Computed values

* the first intermediate in the aqueous cleavage of the Hf-O bond of HfF3-OHf(OH)3 (a cluster model of HfO2) by HF2⁻, 3 further explicit waters, etchant at 1 mol/L, a path on which the metal first binds the new group; at this point: with the bond whole and a new group other than water on the metal: ωB97M-V/SMD//B3LYP-D4 Wiberg index of the scissile Hf–O bond to the leaving group 0.50, intrinsic atomic orbital (IAO) charge on the Hf center 1.88 e, IAO-derived partial atomic charge on the O being displaced -0.82 e